Computed values

## Ta₃N₅ (001) (Cmcm) with a PtCoO₂ (0001) (R3̄m) overlayer
r2SCAN+rVV10 results
shortest film–substrate distance: 2.00 Å
dipole potential step across the interface: 1.80 eV

## CoAl₂O₄ (100) (Fd3̄m) with a MnGa (001) (P4/mmm) overlayer
r2SCAN+rVV10 results
shortest film–substrate distance: 2.01 Å

## P-62m Pd2Si(0001) on Fm-3m RbCl(100)
r2SCAN+rVV10 results
shortest film–substrate distance: 2.70 Å
dipole potential step across the interface: 1.50 eV

## P63/mmc ScTe(10-10) on R-3c AlF3(0001)
r2SCAN+rVV10 results
shortest film–substrate distance: 2.17 Å
dipole potential step across the interface: -1.31 eV

## K₂SnCl₆ (110) (Fm3̄m) with a NdPt₂ (110) (Fd3̄m) overlayer
r2SCAN+rVV10 results
shortest film–substrate distance: 2.49 Å
dipole potential step across the interface: -1.21 eV

## Mg₂SiO₄ (100) (Pnma) with a LaSe (100) (Fm3̄m) overlayer
r2SCAN+rVV10 results
shortest film–substrate distance: 2.65 Å
dipole potential step across the interface: 0.59 eV

## YScO₃ (001) (Pnma) with a Co₂MnGe (110) (Fm3̄m) overlayer
r2SCAN+rVV10 results
shortest film–substrate distance: 1.91 Å
dipole potential step across the interface: 1.27 eV

## SrO (100) (Fm3̄m) with an IrSi (011) (Pnma) overlayer
r2SCAN+rVV10 results
shortest film–substrate distance: 1.72 Å
dipole potential step across the interface: 3.48 eV

## SrTiO₃ (100) (Pm3̄m) with a TiB (001) (Pnma) overlayer
r2SCAN+rVV10 results
shortest film–substrate distance: 1.94 Å
dipole potential step across the interface: -0.27 eV

## Pm-3n V3Sb(100) on Fm-3m ScN(100)
r2SCAN+rVV10 results
shortest film–substrate distance: 1.91 Å
dipole potential step across the interface: 0.17 eV

## Pnma Ni2Si(101) on P21/m ZrSe3(001)
r2SCAN+rVV10 results
shortest film–substrate distance: 2.29 Å
dipole potential step across the interface: 0.12 eV

## HfS₂ (0001) (P3̄m1) with a VH₂ (111) (Fm3̄m) overlayer
r2SCAN+rVV10 results
shortest film–substrate distance: 2.35 Å
dipole potential step across the interface: -0.70 eV

## P63/mmc Mg(10-11) on P21/c Mg3P2O8(011)
r2SCAN+rVV10 results
shortest film–substrate distance: 1.97 Å
dipole potential step across the interface: 0.19 eV

## FeAs₂ (101) (Pnnm) with a TiAlN₂ (001) (P4/mmm) [rock salt (100)] overlayer
r2SCAN+rVV10 results
shortest film–substrate distance: 1.97 Å
dipole potential step across the interface: -2.82 eV

## Sr₂Sn (001) (Pnma) with a NbN (101̄1) (P6̄m2) overlayer
r2SCAN+rVV10 results
shortest film–substrate distance: 2.74 Å
dipole potential step across the interface: 1.08 eV

## PbZrO₃ (001) (Pbam) with a CoGa₃ (001) (P4₂/mnm) overlayer
r2SCAN+rVV10 results
shortest film–substrate distance: 1.96 Å
dipole potential step across the interface: 1.43 eV